RS-DDH gives a neutral V_{F} center (site 1 of 2) in lithium lead fluoride (Li₂PbF₆) in R3 (36-atom cell) (remark: doubtful) a calculated widest gap near the Fermi level of 3.987 eV. vdW-DF-cx gives the (100) surface plane of lanthanum palladium gold germanide (LaPdAuGe₂) in P4/nmm (4.4 Å film) a density of states within about 0.2 eV of the Fermi level of 0.730 states/eV per atom. PBEsol predicts that a thin (11-20)-oriented layer of MgSc₂Au₄In intermetallic (about 12 Å thick ({110} on the underlying cubic axes), with Sn for the outermost In) has a work function of 4.05 eV. SCAN predicts that rock-salt VN in Fm-3m has a density of states within about 0.4 eV of the Fermi level of 0.793 states/eV per atom. HSE06 gives the (001) surface plane of PbBiO₂F in P2₁/m (14.4 Å film) an electron affinity of 1.84 eV. HSE06 gives a neutral Sn_{Se} center in lanthanum tin selenide (LaSnSe) in I4/mmm (30-atom cell) a density of states within about 0.4 eV of the Fermi level of 0.258 states/eV per atom. r2SCAN gives Mg substituting for Ca in CaRuZn in C2/m (1 in 12) a substitution energy of 0.17 eV. TM gives the (100) surface of ZnTiO3 in P-1 (9.9 Å film) an electron affinity of 3.08 eV. r2SCAN predicts that the (100) surface plane of cesium rubidium calcium chloride (CsRbCaCl₄) in I4mm (13.3 Å film) has an electron affinity of 0.95 eV. r2SCAN+D3(BJ) gives a neutral Sb_{S} center in Sb₄Te₂S in R-3m (28-atom cell) a mean outward shift of the defect site's first shell of neighbours of 0.100 Å and a largest shift of a host atom of 0.313 Å. PBEsol gives tin mercury sulfide (SnHgS₂) in P-1 a bulk modulus of 42 GPa. r2SCAN predicts that Pb substituting for Ti (next to 10 Pd and 4 Ti) in Ti3Pd5 in P4/mmm (1 in 12) has a substitution energy of 1.58 eV. r2SCAN gives Hf2Ti2S5Se3 in Pm a calculated gap between filled and empty levels of 0.160 eV. PBEsol gives the (100) surface of La4SnSe3 in I4/mmm (15.4 Å film) a density of states within about 0.2 eV of the Fermi level of 0.481 states/eV per atom. r2SCAN predicts that a neutral v_{O} center in BaVAsO₆ in P312 (27-atom cell, from the pure elements) (remark: doubtful) has a defect formation energy of 2.20 eV. r2SCAN gives a Zn_{Cd} center in Ag₂CdGeS₄ in Pna2₁ (1 in 4) a lattice constant a of 13.69 Å, a lattice constant b of 8.034 Å, a lattice constant c of 6.593 Å, a mean distance from the doped site to its 4 nearest neighbours of 2.354 Å and a change in volume per atom of -1.732 %.